Computed values

[DFT (r2SCAN)] anosovite-type Ta₃N₅, Se substituting for N (Se_N), on the 8f site with 3 Ta neighbours at a mean 2.01 Å: Bader charge on Se for defect charge state q = +5 = 0.63 e, Bader charge on Se for defect charge state q = +3 = -0.15 e, Bader charge on Se for defect charge state q = +1 = -0.88 e
[RPBE ΔSCF on r2SCAN+rVV10 geometries] pristine Al(111), F atom (in F4W; bonded to W, and to Al of the surface; one of 3 alike) of the adsorbed product of the step WF5* → WF4* + F* (earlier: WF6 dissociates at its bond to F), coverage 0.91 per nm² (remark: its lab check passed, but had no case like this; not fully relaxed in its magnetic state; may be in another magnetic state; the product may have lower forms): F 1s BE (vs. EF, one-point calibration to experiment) = 685.47 eV
[TASK on r2SCAN geometries] cubic SrTiO3 (Pm-3m) with Ge on 12.5% of the Ti sites (2.1×10²¹ cm⁻³), periodic array of neutral dopants, at the undoped r2SCAN lattice, no spin-orbit coupling (remark: the same calculation in HSE06 missed its lab check): calculated bandgap shift upon doping, measured between the host-like band edges = 0.013 eV
[r2SCAN+rVV10] bare Mo(110) surface, band of the symmetric Mo-N stretch of NH bonded to two Mo and N (mixed with the skeletal bend at NH bonded to two Mo and N; one mode per cell) at the reacting site after the step N2H4 → NHNH2* + H* (N2H4 dissociates at a bond to H), 1.1 nm² cell (remark: the product may have lower forms): average length of the stretching bonds = 2.154 Å, bond-projected interatomic force constant in Cartesian coordinates = 8.3 eV/Å², contribution of the assigned motion to the band = 54 %
[PBE0-D3(BJ) on r2SCAN+rVV10 geometries] amorphous ZnSnO3, reaction Sn-O + H2O → Sn-OH + H-O of one molecule with one Sn-O bond, at one 2.02 Å bond picked for a low transition state, with the attacked Sn bonded to 5 O, and the leaving O to 1 Zn and 2 Sn at angles of 117° and 141° to the bond (remark: not checked against measurements; a learned potential made the glass; other bonds change too; the search is unsure in glasses with a metal; the energy may include a settling of the glass): encounter complex energy relative to the infinitely separated molecule and glass = -0.12 eV
[DD-RSH-CAM] tetragonal HfSiO₄ in I4₁/amd, Ba substituting for Si (Ba_Si): Ba–O nearest-neighbour bond length for charge +3 = 2.34 Å, Ba off-site displacement, q = +3 = 0.91 Å, Ba–O nearest-neighbour bond length for charge +1 = 2.29 Å, Ba off-site displacement, q = +1 = 0.80 Å, Ba–O nearest-neighbour bond length for charge 0 = 2.27 Å, Ba off-site displacement, q = 0 = 0.84 Å
[r2SCAN+rVV10//rev-vdW-DF2] elementary step SiH₄(ads) + F(ads) → SiH₃(ads) + HF(ads) on C54-TiSi₂(131) (Si/Ti termination, axes a < b < c) (remark: not checked against measurements): reaction energy E_rxn, non-interacting separate adsorbates = 0.77 eV
[rev-vdW-DF2] hydroxylated hexagonal La₂O₃(0001) with 10.0 × 10¹⁴ OH per cm², band of the O-H stretch of OH bonded to three La (the higher in wavenumber of 2 such; one mode per cell) at the reacting site before the step O-H* + O-HfCl3* → (O)2HfCl2* + HCl (earlier: HfCl4 binds at O-H and loses Cl as HCl), 1.2 nm² cell (remark: such values missed their lab check in r2SCAN+rVV10; one of several forms of this termination): harmonic wavenumber = 3677 1/cm